| formula | space group | system | method | remark | result | experiment |
|---|---|---|---|---|---|---|
| D019 MoCo3 | P63/mmc | - | DFT-PBEsol | - | density of states N(E) averaged over approximately E_F ± 0.4 eV 0.908 states/eV per atom; spin polarisation in the vicinity of the Fermi level -1.33 %; highest spin moment of any atom 0.315 μB | - |
| chalcopyrite cadmium tin arsenide | #122 | Sn-site Te (TeSn), 1-in-8 replacement | DFT-r2SCAN | - | substitution energy 2.09 eV | - |
| HfZr2NbN4 | #166 | - | PET-OMat-S (machine-learned potential) | - | average volume per atom 11.7 Å³/atom | - |
| SnPtSe4 | P-3m1 | Al substituting for Pt, 25% Al | rVV10 | - | density of states N(E) averaged over approximately E_F ± 0.4 eV 0.319 states/eV per atom | - |
| TaNbNi (010) surface | #70 | film thickness 4.2 Å | DFT-PBEsol | - | density of states N(E) averaged over approximately E_F ± 0.2 eV 1.408 states/eV per atom | - |
| alpha-sodium antimony disulfide (001) surface | - | film thickness 11.3 Å | DFT-PBEsol | - | ionization potential (IP) 4.63 eV | - |
| Hf3TiS3Se5 | #6 | isolated sheet, 2-layer-thick film | r2SCAN+rVV10 | - | CBM depth below vacuum 5.46 eV | - |
| Sr4SnO6 | #167 | - | DFT-HSE06 | - | lowest photon energy hν with α ≥ 10 μm⁻¹ 5.752 eV; R(589 nm) 9.301 %; refractive index n (λ = 589 nm) 1.878; k (589 nm) 0.000; refractive index n (λ = 193 nm) 2.404; k (193 nm) 0.445 | - |
| MoIr3 | #194 | Ir-site Y (YIr), 1-in-18 replacement | DFT-HSE06 | - | substitution energy 2.00 eV | - |
| calcium tungstate (100) surface | #141 | film thickness 7.4 Å | HISS | - | CBM depth below vacuum 2.38 eV | - |
| Ti3Pt2NiGe3 | Imm2 | (100) surface, 8.2 Å film | MACE-MPA-0 (machine-learned potential) | - | specific surface energy 1.65 J m-2 | - |
| BaIrRhB2 | #119 | - | SevenNet-l3i5 (machine-learned potential) | - | C44 10.96 GPa; Hill-averaged Poisson ratio 0.340; aggregate compressional wave velocity V_P 4.008 km/s; polycrystalline shear wave velocity 1.974 km/s; Debye temperature from elastic wave velocities 251.7 K | - |
| ZrSn4S2Se8 | #8 | isolated sheet, layer count 1 | HSE06+D3(BJ) | - | CBM depth below vacuum 5.46 eV | - |
| Ag2CoAlF7 | Imma | Cl substituting for F (next to 2 Co), 1 in 28 | PBEsol+DMFT | - | long-time d-shell moment in the paramagnet (maximum over sites) 2.938 μB; maximum instantaneous local moment of a d shell 2.949 μB | - |
| Ca4PdAu3Al4Ge4 | #160 | - | PET-MAD-S 1.6 (machine-learned potential) | - | average volume per atom 21.4 Å³/atom | - |
| Pt5Al3 | #55 | Al-site As (AsAl) (next to 2 Al and 10 Pt), 1-in-12 replacement | AM05 | - | density of states N(E) averaged over approximately E_F ± 0.4 eV 0.332 states/eV per atom | - |
| Ir4Cu | #87 | Cu-site Au (AuCu), 1-in-8 replacement | DFT-PBEsol | - | substitution energy 0.96 eV | - |
| InGa2N2As | P3m1 | Pb substituting for In (site 2 of 2), 1 in 8 | DFT-PBEsol | - | lattice constant a 3.565 Å; length of lattice vector c 17.82 Å; mean distance between the dopant and its 4 nearest neighbours 2.262 Å; change in average atomic volume 0.989 % | - |
| NaAg2TlSe2 | #164 | - | DFT-HSE06 | - | average volume per atom 24.9 Å³/atom | - |
| YScIn2N4 | #10 | neutral missing In atom (VIn) (site 1 of 2), 32 atoms per supercell | r2SCAN+D3(BJ) | - | net μ_spin per cell 3 μB; highest spin moment of any atom 0.368 μB | - |
| V7Rh | #229 | Rh-site Ru (Ru_Rh), 1-in-4 replacement | HSEsol | - | density of states N(E) averaged over approximately E_F ± 0.4 eV 0.921 states/eV per atom | - |
| AgZn2GaSe4 | #42 | - | DFT-HSE06 | - | average volume per atom 24.1 Å³/atom | - |
| Sc5Co4Sn | P4/mmm | (110) surface, 4.3 Å film | HSE12s | doubtful | highest spin moment of any atom 2.113 μB | - |
| Sr2MgIn2 (100) surface | #127 | film thickness 11.9 Å | DFT-HSE06 | - | workfunction 2.55 eV | - |
| Ga4As3Sb | Pmm2 | - | r2SCAN+D4 | - | computed largest spacing between adjacent energy levels near the Fermi level 0.472 eV; computed HOMO-LUMO gap 0.472 eV | GaAs0.75Sb0.25 (alloy, F-43m): band gap = 1.08 eV (film, 300 K, photoemission) |
| MgLaIr2Ge2 | #164 | La-site Zr (ZrLa), 1-in-6 replacement | PET-OMat-S (machine-learned potential) | - | substitution energy 2.49 eV | - |
| GeSiN2O | #25 | N-site S (SN) (next to 1 Ge and 2 Si), 1-in-16 replacement | DFT-PBEsol | - | substitution energy 2.38 eV | - |
| Ag14InSn | P4/mmm | neutral Ag vacancy (site 1 of 5), 32-atom cell | DFT (LDA) | - | density of states N(E) averaged over approximately E_F ± 0.4 eV 0.298 states/eV per atom | - |
| Hf6Al2N | #225 | - | PET-OMat-S (machine-learned potential) | without LO-TO splitting | highest phonon wavenumber at q = 0 (without LO–TO splitting) 508 cm^-1 | - |
| Ag3CuIn4Te8 | P-4 | Zr substituting for In (site 2 of 3), 1 in 8 | DFT-PBEsol | - | net μ_spin per cell 0.926 μB; highest spin moment of any atom 0.433 μB | - |
| MgZnS2 | #115 | - | DFT (LDA) | - | computed largest spacing between adjacent energy levels near the Fermi level 2.319 eV; computed HOMO-LUMO gap 2.319 eV | - |
| Ge2Si | #157 | neutral missing Ge atom (VGe) (next to 4 Ge), 36 atoms per supercell | DFT-PBEsol | doubtful | net μ_spin per cell 0.246 μB; highest spin moment of any atom 0.024 μB | - |